Simulation summary

Calculations on Ti2V4O9 [No. 165] with Boltzmann equation in r2SCAN+U (remark: without scattering by spins) yield a ratio of the best direction's lattice thermal conductivity to the worst's at 300 K by the Boltzmann equation in r2SCAN+U of 1.09, a lattice thermal conductivity in its worst direction at 300 K by the Boltzmann equation in r2SCAN+U of 14.14 W/(m K) and a mean lattice thermal conductivity in r2SCAN+U at 300 K of 15.04 W/(m K).

Calculations on the (11-1) surface of double perovskite Sr2CaTeO6 with DFT-r2SCAN yield a surface energy of 1.25 J/m2.

Calculations on TiCrB4 [P6/mmm] with DFT-r2SCAN yield a largest atomic moment of 2.05 μB, a magnetisation of 0.47 T, a size of the spin polarisation at Fermi level of 61 % and a lead of parallel spins over the best other order of 25 meV per magnetic atom.

With r2SCAN+rVV10, we obtain for the (001) surface of BiOS [I4/mmm] (remark: may be polar) a surface energy of 0.69 J/m2.